Computed values

We ran transition-state theory with Eckart tunneling on r2SCAN-D4//ωB97X-D3(BJ) on the gas-phase protolysis W(CH3)6 + HCl → W(CH3)5Cl + CH4 (remark: the same calculation in ωB97M-V missed its lab check on rates) and found that its log10(k∞/cm³ molecule⁻¹ s⁻¹) at 100 °C is -17.9, its log10(k∞/cm³ molecule⁻¹ s⁻¹) at 200 °C is -17.1, its log10(k∞/cm³ molecule⁻¹ s⁻¹) at 300 °C is -16.5 and its log10(k∞/cm³ molecule⁻¹ s⁻¹) at 400 °C is -16.1.
When a C adatom dangling bond above a second-layer C, backed by three Si, near the SiO₂/4H-SiC interface on the polar faces (0.5 Å into the amorphous SiO2 from interface 1, the Si face, (0001), of 4H-SiC against SiO2, total charge 0, reaction: among the atoms of C• + H2O, a step that breaks Si-C and O-H and forms C-H) is calculated with r2SCAN+rVV10 (remark: one path at one site in one model; the start is hardly a minimum; not checked against measurements), the energy change from the isolated neutral dangling bond and gaseous H₂O to the initial state is -0.29 eV.